Computed values

orthorhombic V$_{2}$TiWS$_{8}$ (space group Pmm2) was studied in r2SCAN+D3(BJ), where its lattice constant a equals 3.200 Å, its lattice constant b equals 12.05 Å, its lattice constant c equals 5.573 Å, its density equals 4.561 g/cm³ and its mean distance to the nearest neighbour equals 2.369 Å.
tetragonal PdCuIn$_{4}$ (space group I422) was studied in r2SCAN, where its lattice constant a equals 6.646 Å, its lattice constant c equals 5.405 Å, its density equals 8.754 g/cm³ and its mean distance to the nearest neighbour equals 2.791 Å.